Computed values

With LAK on r2SCAN geometries, we obtain for a Zn atom (bonded to 4 O; 3.48 Å from the defect) at an O vacancy holding one H (charge -1; as H on metal; the missing O was bonded to 1 In, 1 Ga and 1 Zn; nearest metals Zn at 1.6 Å, Ga at 2.0 Å, In at 2.5 Å, Ga at 3.2 Å and Zn at 3.7 Å) in a-InGaZnO$_{4}$ at a low density of 4.75 g/cm³ (remark: such values missed their lab check; a learned potential made the glass; metals trap two of the electrons, and in HSE06 such forms are almost never as stable as charge +1) a ⁶⁷Zn quadrupole coupling constant (C_Q) of 32.8 MHz.

Calculations on a Zn atom (bonded to 4 O; 2.38 Å from the defect) at interstitial H (charge -1; as a hydroxyl; nearest metals Zn at 2.2 Å, Zn at 2.4 Å, Zn at 2.4 Å, Zn at 2.4 Å and Zn at 2.4 Å) in amorphous oxide of In and Zn in the atomic ratio 1:3 with HSE06 on r2SCAN geometries (remark: such values missed their lab check; a learned potential made the glass; it may ionize in a larger cell; metals trap two of the electrons, and in HSE06 such forms are almost never as stable as charge +1) yield a ⁶⁷Zn quadrupole coupling constant (C_Q) of -19.3 MHz.